Simulation summary

phonons alone in r²SCAN, at 300 K run on Ca₃InN [Pm-3m, cubic] finished: electron MFP at 300 K from r²SCAN = 6.4 nm
Boltzmann equation in PET-OMat, on a structure that the potential relaxed and DFT didn't run on Mg₂Ni₃O₆ [C2, monoclinic], temperature: 300 finished: mean relative phonon linewidth at 300 K (BTE, machine-learning potential) = 2.39 %, coherence (tunnelling) conductivity normalised to total κL at 300 K (BTE, MLIP force constants) = 16.44 %, relative contribution of four-phonon processes to the scattering of heat-carrying modes at 300 K, from the Boltzmann transport equation with a machine-learned potential = 3.8 %, thermal-conductivity-weighted median phonon mean free path at 300 K from the BTE with a machine-learning interatomic potential = 16.2 nm
r2SCAN run on Zn₃Mn₄GeN₈ [R3m, rhombohedral] (remark: the magnetic order is undecided) finished: magnetic moment = 0.1 μB/atom
HSE06 run on YTa₇O₁₉ [P-6c2, hexagonal] finished: calculated bandgap = 4.8 eV